First-principles data

## Hf4ZnC2Sb (space group No. 187), point defect Ta_Hf (site 1 of 2), 1 in 16
r²SCAN results
DOS near E_F (about ±0.4 eV): 0.440 states/eV per atom

## V11W2 (space group No. 166)
r²SCAN results
DOS near E_F (about ±0.4 eV): 0.870 states/eV per atom

## orthorhombic MnAl6
r²SCAN results
DOS near E_F (about ±0.4 eV): 0.312 states/eV per atom

## Ir4Co5 (space group I4/mmm)
vdW-DF2 results
DOS near E_F (about ±0.4 eV): 1.487 states/eV per atom
spin polarization near the Fermi level: 0.37 %
largest local spin magnetic moment μ_spin: 0.653 μ_B